First-principles data

crystal & symmetry & system & functional & remark & result \\
\hline
cesium mercury gallium telluride (CsHg2GaTe4) & I222, orthorhombic & Sb on the Te site (SbTe), substituted fraction x = 1/16 & r2SCAN-L & - & calculated widest gap in the density of states around EF 0.952 eV; calculated HOMO-LUMO energy gap ΔEHL 0.000 eV \\
Sc2MoMn intermetallic & P4mm, tetragonal & - & GGA-PBEsol & - & Debye temperature derived from elastic moduli 380.2 K \\
thallium fluoride (TlF) & Pbcm, orthorhombic & two-dimensional structure, 2-layer-thick film & LDA & - & calculated band gap Eg 3.04 eV \\
gold gallium selenide (AuGaSe2) & P42/m, tetragonal & I on the Se site (ISe), substituted fraction x = 1/16 & rev-vdW-DF2 & doubtful: the moment doesn't fit the electron count, so bands are partly filled on this k-mesh & total spin magnetic moment of the cell 0.751 μB; largest single-site spin moment (m_max) 0.108 μB \\